Calculations on PdPtS2 (space group Pmna) with r²SCAN yield an elastic constant C44 of 65.8 GPa, an elastic constant C55 of 21.1 GPa and an elastic constant C66 of 20.2 GPa.